formula  symmetry  system  method  remark  result  experiment
Cu3Zn2Ge  No. 166  -  LDA  -  mean density of states in a window of roughly ±0.2 eV centred on E_F 0.264 states/eV per atom  -
PtHfSSe3  No. 156  at a pressure of 1.5 GPa  rVV10  -  mean density of states in a window of roughly ±0.2 eV centred on E_F 0.116 states/eV per atom  -
niobium gallium carbide  No. 160  -  HISS  -  mean density of states in a window of roughly ±0.2 eV centred on E_F 0.313 states/eV per atom; average band velocity magnitude at E_F 6.080 10⁵ m/s  -
ordered LaZn1.5Cd0.5  No. 187  -  rSCAN  doubtful: it includes the strain energy of another functional's geometry  enthalpy of formation -0.36 eV/atom  -
CuAuC8N6  Cm  -  PBEsol+D3  doubtful  effective mass of electrons 5.10 m_0  -
barium triselenide  No. 113  under uniaxial strain of +1.2% in the [100] direction  r²SCAN  without LO-TO splitting  highest optical phonon frequency at Γ 254 cm-1  -
RhNb3  No. 225  -  LDA  -  mean density of states in a window of roughly ±0.2 eV centred on E_F 0.681 states/eV per atom; energy relative to the Pm-3n phase 51.11 meV atom⁻¹  -
ordered BaS0.5Se0.5  No. 166  -  r²SCAN  -  cell volume per atom 34.9 Å^3/atom  -
Pt2La2SbP  No. 156  -  GGA-PBEsol  -  basal-plane ρλ 30.55 10⁻¹⁶ Ω m²; ρ_0λ along c 104.4 10⁻¹⁶ Ω m²; isotropic Poisson ratio (VRH) 0.342; longitudinal wave speed c_L in a polycrystal 3.947 km/s; S-wave velocity of the polycrystalline material 1.937 km/s; Debye temperature from elastic wave velocities 228.6 K  -
Ir4Ti3HfY2  No. 21  -  r²SCAN  -  computed bandgap energy 0.00 eV  -
Mg7S2Se3Te2  No. 160  -  r²SCAN  -  cell volume per atom 27.2 Å^3/atom  -
Cr5Ti  No. 12  -0.8% (010) biaxial strain  HSE  -  computed bandgap energy 0.00 eV  -
HfRbCsCl4Br2  No. 119  -  r²SCAN-L  -  cell volume per atom 31.3 Å^3/atom  -
CdIn4P4Se  R3m  -  GGA-PBEsol  without LO-TO splitting  highest optical phonon frequency at Γ 322 cm-1  -
CuCoY2C  No. 123  -  optB88-vdW  -  mean density of states in a window of roughly ±0.2 eV centred on E_F 0.397 states/eV per atom  -
ordered Sn0.6Si0.3Ge0.1  No. 160  at a pressure of 4.5 GPa  GGA-PBEsol  without LO-TO splitting  highest optical phonon frequency at Γ 385 cm-1  -
YLaO4  No. 1  -  r²SCAN+rVV10  -  cell volume per atom 14.0 Å^3/atom  -
Sn2Ba3O7  No. 65  -  HSE  -  computed bandgap energy 3.43 eV  -
Al3Au2Ba  No. 191  -  BLYP  -  enthalpy of formation -0.59 eV/atom  -
HfW2C3  P-3m1  -  r²SCAN  -  cell volume per atom 11.0 Å^3/atom  -
TiK2F4Cl2  No. 12  -  mBEEF  -  enthalpy of formation -3.02 eV/atom  -
Zn2SnCdTe4  No. 12  +2% (010) biaxial strain  HSE  -  computed bandgap energy 0.00 eV  -
NiSc2InMg  No. 63  -  HSE  doubtful: the cell and its end members may not have kept one structure  energy of mixing ΔE_mix (reference states: Mg2Sc2Ni and In2Sc2Ni, both in space group I4/mmm) -89.92 meV atom⁻¹  -
γ-CuTi-type AgTi  -  -  LDA  -  mean density of states in a window of roughly ±0.2 eV centred on E_F 0.519 states/eV per atom; average band velocity magnitude at E_F 3.668 10⁵ m/s  -
YInCO  P63mc  -  LDA  -  hole eff. mass (directional harmonic avg.) 0.506 m_0  -
Cu3Al  P63/mmc  -  AM05  doubtful: it includes the strain energy of another functional's geometry  enthalpy of formation -0.18 eV/atom  Cu3Al (phase not stated): formation enthalpy -16.8 kcal/mol (298 K)
K2Rb2OBr2  No. 139  -  BLYP+D3  -  bulk modulus 18 GPa  -
eta-Sn4Au  No. 68  under uniaxial strain of -0.8% in the [001] direction  LDA (VWN)  -  computed bandgap energy 0.00 eV  -
Ni2FeMgC  No. 123  -  MS-PBEl  -  total magnetic moment per atom 0.35 Bohr magnetons per atom  -
Hf2Mo  Cmcm  +1% uniaxial strain along [010]  HSE12  -  mean density of states in a window of roughly ±0.2 eV centred on E_F 0.690 states/eV per atom; E_strained − E_unstrained 1.055 meV atom⁻¹; applied uniaxial stress (σ > 0 for tension) 1.768 GPa  -
Ni5V  No. 65  -  HISS  -  computed bandgap energy 0.00 eV  -
Pd2AgGa  P4/mmm  -  SCAN+rVV10  -  enthalpy of formation -0.46 eV/atom  -